monoclinic HfO2, vanadium atom occupying a hafnium lattice site / DD-RSH-CAM / distance from the V atom to its nearest neighbour, O (charge -2): 2.04 Å / displacement of the V atom from the lattice site (charge -2): 0.20 Å
m-ZrO2 (-111) slab in vacuum (P21/c, 2 cation layers), in-plane lattice constants optimized, areas taken before relaxation, unpassivated / PBEsol on r2SCAN+rVV10 geometries (remark: not checked against measurements) / surface energy (mean of both faces): 0.97 J/m² / energy relative to the bulk monoclinic (P21/c) phase: 673.8 meV per cation / magnitude of the difference between its faces' vacuum levels: 0.00 eV